Calculations on a free-standing (0001) film of 3 cation layers cut from wurtzite (P63mc) GaN (2×2 cell, with 3 × (F⁻ added on the positive face and H⁺ added on the negative face) per 35 Å² cell) with r2SCAN+rVV10 (remark: not checked against measurements) yield a mean Bader charge of the cations in cation layer 1 from the face the polarization points toward of 1.76 e, a mean Bader charge of the cations in cation layer 2 from the face the polarization points toward of 1.62 e and a mean Bader charge of the cations in cation layer 3 from the face the polarization points toward of 1.63 e.

With CCSD(T)//PBE0-D3(BJ), we obtain for the gas-phase reaction ZnCl(Me-amd) → Zn(Me-amd) + Cl (Me-amd: N,N'-dimethylacetamidinato) a bond dissociation enthalpy at 298 K of 458.1 kJ mol⁻¹.

With DFT (r2SCAN), we obtain for the 11 O atoms (those within 4 Å of the defect) at interstitial H (charge -1; as H on metal; nearest metals Ga at 1.7 Å, In at 2.0 Å, In at 2.7 Å, Ga at 3.0 Å and In at 3.6 Å) in amorphous indium gallium oxide with an atomic In:Ga ratio of 1:1 (remark: not checked against measurements; a learned potential made the glass; usually not the lowest form at this charge; without the cell's charged background, about 0.2 eV higher per unit of positive charge) a mean initial-state ΔEB(O 1s) relative to the same atoms with no defect of -0.12 eV.

Calculations on surface decomposition of CHOH* to COH* + H* on the Si termination of CoSi2(111) with rev-vdW-DF2 yield a d(C–H) at the transition state for the bond being cleaved of 1.46 angstrom, a magnitude of the imaginary vibrational wavenumber at the saddle point, slab kept rigid of 705 cm^-1, a Q_ads^TS (Bader, net) of -0.77 e and a ZPE(TS) − ZPE(reactant state) of -0.14 eV.

With DFT (r2SCAN), we obtain for an O atom (bonded to 1 In and 3 Zn; 3.37 Å from the defect) at an O vacancy (charge +2; the missing O was bonded to 3 In and 1 Zn; nearest metals In at 2.0 Å, In at 2.2 Å, In at 2.6 Å, Zn at 2.8 Å and Zn at 2.9 Å) in amorphous indium zinc oxide with an atomic In:Zn ratio of 1:3 (remark: not checked against measurements; a learned potential made the glass; includes a lasting rearrangement of the glass; without the cell's charged background, about 0.2 eV higher per unit of positive charge; with the core hole its sign may differ) an O 1s BE shift (initial state only) vs. mean O BE of the defect-free film of -0.07 eV and a ΔEB(O 1s, initial state) with respect to the same site in the defect-free cell of -0.05 eV.

Calculations on a free-standing (011) film of 8 cation layers cut from polar orthorhombic (Pca21) ZrO2 (polar axis c, with 1 × (F⁻ added on the positive face and H⁺ added on the negative face) per 38 Å² cell) with r2SCAN+rVV10 (remark: not checked against measurements) yield a mean Bader charge of the cations in cation layer 1 from the face the polarization points toward of 2.65 e, a mean Bader charge of the cations in cation layer 2 from the face the polarization points toward of 2.66 e, a mean Bader charge of the cations in cation layer 3 from the face the polarization points toward of 2.68 e, a mean Bader charge of the cations in cation layer 4 from the face the polarization points toward of 2.67 e, a mean Bader charge of the cations in cation layer 5 from the face the polarization points toward of 2.68 e and a mean Bader charge of the cations in cation layer 6 from the face the polarization points toward of 2.68 e.

With r2SCAN+rVV10, we obtain for Sc-doped layered hexagonal AlN (50% of cation sites, layers held flat) (pinned to the wurtzite polymorph's (0001) surface mesh, biaxial in-plane strain of -2%, cation disorder from a single Al24Sc24N48 SQS) a cell volume normalized per cation site of 21.61 Å^3, a c/a of 1.368 and an average in-plane stress (positive = tensile, negative = compressive) of -26.6 GPa.

Calculations on the surface of amorphous HfO2, initially clean, with HF adsorbed at an areal density of 0.8 nm⁻² (1.20 nm² supercell) with r2SCAN+rVV10 (remark: one patch of a glass that a learned potential made) yield an average Bader charge on added H atoms coordinated to 1 O of 0.60 e and a d_H-O (avg.), added H bound to 1 O of 0.961 angstrom.

With B2GP-PLYP-D3(BJ)//ωB97X-D3(BJ), we obtain for the gas-phase ion-pair formation e⁻ + Si(NSi2H6) → Si⁻ + NSi2H6⁺ (rearranged) + e⁻ (remark: not checked against measurements) a 0 K thermochemical threshold energy of 9.02 eV.

With RPBE on r2SCAN geometries, we obtain for aluminum interstitial in amorphous Ti38B25N37 (initially placed in the largest voids and relaxed, averaged over sites) (remark: the same calculation in r2SCAN missed its lab check; a learned potential made the glass; some hops end in hardly any well; other atoms move most in some hops; single hops understate the barrier to diffusion) a minimum migration energy for one hop of 1.61 eV and a solution energy at the transition state of the lowest-barrier hop (bulk Al reference) of 1.76 eV.

With harmonic transition-state theory on r2SCAN+rVV10//rev-vdW-DF2, we obtain for the surface reaction SiI3OC(CH3)(CHC(CH3)(O))(ads) → acac(ads) + SiI3(ads) on PtSi(011) with Si termination (lattice parameters b < a < c) (acac: acetylacetonate) (remark: the same calculation in rev-vdW-DF2 missed its lab check on barriers; a lower, chelated state may have been missed; only an estimate, as no saddle converged) a 200 °C forward rate constant, log10(k/s⁻¹) of 0.9, a 300 °C forward rate constant, log10(k/s⁻¹) of 3.2 and a 400 °C forward rate constant, log10(k/s⁻¹) of 4.9.

With ωB97M-V without VV10//ωB97X-D3(BJ), we obtain for gaseous RuO2I (name: iododioxoruthenium) (remark: not checked against measurements) an electronic contribution to the mean static polarizability of 11.9 Å^3.